Computed values

a (11-20)-oriented Au<sub>2</sub>NiSb<sub>6</sub> surface (P-31m) (film thickness 13.6 Å) was studied in vdW-DF2, where its electronic DOS in a window of about ±0.2 eV centered on the Fermi energy equals 0.495 states/eV per atom.
Within DFT-r2SCAN, a (101)-oriented TaHfGe surface (P4/nmm) (film thickness 10.2 Å) is found to have an electronic DOS in a window of about ±0.2 eV centered on the Fermi energy of 0.759 states/eV per atom.
Within DFT-PBEsol, WB<sub>2</sub> (R-3m) is found to have an electronic DOS in a window of about ±0.2 eV centered on the Fermi energy of 0.297 states/eV per atom.
HfZrTaS6 (P312) was studied in rVV10, where its electronic DOS in a window of about ±0.2 eV centered on the Fermi energy equals 0.426 states/eV per atom, its shear modulus (VRH average) equals 27.52 GPa, its E<sub>VRH</sub> equals 67.98 GPa, its single-crystal elastic constant C11 equals 142.5 GPa, its single-crystal elastic constant C12 equals 30.09 GPa and its single-crystal elastic constant C13 equals 11.85 GPa.
a (010)-oriented Ge<sub>3</sub>C surface (Imm2) (film thickness 11.8 Å) was studied in AM05 (remark: doubtful), where its electronic DOS in a window of about ±0.2 eV centered on the Fermi energy equals 0.365 states/eV per atom.
A (101) film of MnFe2Al3 (about 8 Å thick ({310} on the underlying cubic axes), with Cd for the outermost Al) was studied in AM05, where its electronic DOS in a window of about ±0.2 eV centered on the Fermi energy equals 0.966 states/eV per atom, its spin polarization near the Fermi level equals -61.35 % and its max. atomic spin moment m<sub>s</sub> equals 3.004 μ_B.
a (101)-oriented Al<sub>3</sub>Nb<sub>5</sub> surface (I4/mcm) (film thickness 11.3 Å) was studied in DFT-r2SCAN, where its electronic DOS in a window of about ±0.2 eV centered on the Fermi energy equals 0.821 states/eV per atom.
Within DFT-HSE06, a (110)-oriented ordered Ta<sub>0.1</sub>Nb<sub>0.9</sub> surface (P4/mmm) (film thickness 9.2 Å) is found to have an electronic DOS in a window of about ±0.2 eV centered on the Fermi energy of 1.036 states/eV per atom.